Computed values

transition-state theory on optB88-vdW//r2SCAN+rVV10 (no better than guessing on published processes) predicts that the initial uptake of GeH4 with no inhibitor on bare Si(100), with buckled dimers (p(2×2)) versus amorphous Si3N4 with 4.3 NH2 and 4.3 NH per nm² (precursor at 10 Pa) (remark: r2SCAN+rVV10 missed its lab check on sticking probabilities; first steps on ideal surfaces, not a film's selectivity; one patch of a glass that a learned potential made; the limits are for a further step that takes 1 s or no time; the slab has a lower form; this approach missed its lab check on selectivity; uptake on bare Si may be too low) has a lower bound on log10 of the ratio of the uptake rate on bare Si to that on Si<sub>3</sub>N<sub>4</sub> at 400 °C of 5.7, a lower bound on log10 of the ratio of the uptake rate on bare Si to that on Si<sub>3</sub>N<sub>4</sub> at 500 °C of 5.0, a lower bound on log10 of the ratio of the uptake rate on bare Si to that on Si<sub>3</sub>N<sub>4</sub> at 600 °C of 3.8, a log₁₀ of the bare Si to Si<sub>3</sub>N<sub>4</sub> uptake-rate ratio at 400 °C (upper limit) of 12.6, a log₁₀ of the bare Si to Si<sub>3</sub>N<sub>4</sub> uptake-rate ratio at 500 °C (upper limit) of 11.0 and a log₁₀ of the bare Si to Si<sub>3</sub>N<sub>4</sub> uptake-rate ratio at 600 °C (upper limit) of 9.2.